DFT results

Within rVV10, SiGe (Iba2) (remark: doubtful: it includes the strain energy of another functional's geometry) is found to have an energy of mixing from Si and Ge in the Ia-3 structure of 41.83 meV/atom.